DFT results

compound, space group, case, functional, result, experimental value
Co2ZrSi2, I4/mmm, -, DFT-PBEsol, phonon-limited resistivity at 300 K along the best direction 7.46 μΩ cm; ratio of the highest to the lowest resistivity by direction 2.36; resistivity at 300 K of a square wire 8 nm wide 15.3 μΩ cm, -
PdNa2S2, Immm, -, "r2SCAN, of the electrons alone, at long wavelengths", birefringence 1.059; refractive index 2.508, -
LuBO3 (lutetium orthoborate), P6322, -, DFT-r2SCAN, "electronic permittivity 3.25; lowest optical vibration at Γ 122 cm⁻¹; highest vibration at Γ, with the longitudinal shift 1396 cm⁻¹", -
HfCuTlSe3, Cmcm, -, r2SCAN+rVV10, density 8.15 g/cm³; energy above competing phases -16 meV/atom; cohesive energy 4.54 eV/atom, -
WLiRbO4, I-4, -, DFT-r2SCAN, density 4.33 g/cm³; energy above competing phases -12 meV/atom; cohesive energy 5.50 eV/atom, -
LaTcOsGe2, I-4m2, -, r2SCAN+rVV10, calculated band gap 0.0 eV, -
SrGaSiH, P3m1, temperature: 300, "self-consistent phonons (a learned potential corrected by r2SCAN, on DFT's structure as the potential relaxed it when warm)", "lowest static frequency in the superlattice at 300 K by SCPH in a potential corrected to r2SCAN 47 cm⁻¹; static frequency of the softest mode that doubles the cell at 300 K by SCPH in a potential corrected to r2SCAN 80 cm⁻¹; static frequency of the lowest optical mode at Γ at 300 K by SCPH in a potential corrected to r2SCAN 123 cm⁻¹; static frequency of the lowest optical mode at Γ, if it's polar, at 300 K by SCPH in a potential corrected to r2SCAN 123 cm⁻¹; anharmonicity σ at 300 K by SCPH in a potential corrected to r2SCAN 0.31; vibrational free energy at 300 K by SCPH in a potential corrected to r2SCAN 31.5 meV per atom", -
Sc2LiH3O2, R3m, -, DFT-r2SCAN, energy of formation -1.8 eV per atom, -
LiNa2F3, C2/m, -, "r2SCAN, of the electrons alone", refractive index 1.366; birefringence 0.000, -
LuScS2, P-3m1, -, DFT-r2SCAN, energy of formation -2.0 eV per atom, -
Zr5Sb3, P63/mcm, -, DFT-r2SCAN, Fermi velocity 2.78 10⁵ m/s, -
IrLi, R3m, -, DFT-PBEsol, "resistivity at 300 K of a square wire 8 nm wide, with spin-orbit coupling 15.7 μΩ cm", -
HfGeTe4, Cmc21, -, r2SCAN+rVV10 with independent particles and G0W0's gap, electronic permittivity by independent particles 13.11; spread of the onset of absorption between polarisations 0.35 eV; limiting solar efficiency of a film 500 nm thick 21.6 %, -
ScTeCl, Cmcm, -, DFT-r2SCAN, electronic permittivity 7.24, -
K4SbTe7, P-4m2, -, "r2SCAN+rVV10, from the Fermi surface", mean plasma frequency 6.62 eV, -
AlBS3, Cc, -, DFT-r2SCAN, net moment 0.0 μB per atom, -
Ga3Y, Pm-3m, -, DFT-r2SCAN, net moment 0.0 μB per atom, -
SnLaO2Cl, I4mm, -, DFT-r2SCAN, energy of formation -2.6 eV per atom, -
Ga13Cu9S24, P-4, -, "a calculation of effective masses (r2SCAN on HSE06+D3's structure, without spin-orbit coupling)", "hole mass in the lightest direction 1.88 mₑ; hole mass in the heaviest direction 12.58 mₑ; electrons' least distance to the next band, among the states near their edge 0.33 eV; holes' least distance to the next band, among the states near their edge 0.01 eV", -
MoLi3NaO5, Cc, -, r2SCAN+rVV10, density 3.71 g/cm³; energy above competing phases 33 meV/atom; cohesive energy 4.85 eV/atom, -
HgAuPS4, C2, -, r2SCAN+D4, energy of formation -0.2 eV per atom, -
ZrCl4 (zirconium(IV) chloride), P2/c, -, r2SCAN+rVV10, energy of formation -2.2 eV per atom, "formation enthalpy -979.8 kJ/mol, or -2.031 eV/atom (monoclinic, 298 K)"
AuMn2KP2, I4mm, -, r2SCAN+rVV10, net moment 0.0 μB per atom, -
MoTiB2O8, I-4m2, "gap: HSE06, wavelength: 589, thickness: 500", DFT-r2SCAN, calculated Kane energy of the transition across the least direct gap 0.03 eV, -